PET-OMat-S (machine-learned potential) gives monoclinic Ti2W5 [C2/m, No. 12] (-0.8% strain applied along the [010] axis) an energy relative to the unstrained cell of 0.780 meV/atom and a uniaxial stress, positive in tension of -1.934 GPa.